DFT results

[PET-OMAD-S+D3(BJ) (machine-learned potential)] Sr₂SO (P4/mmm) (remark: doubtful: the cell and its end members may not have kept one structure): energy of mixing from SrO and SrS in the Fm-3m structure = 251.7 meV/atom
[DFT-PBEsol] Sr₄SO₃ (Pm3̄m) (remark: doubtful: the cell and its end members may not have kept one structure): energy of mixing from SrO and SrS in the Fm-3m structure = 213.3 meV/atom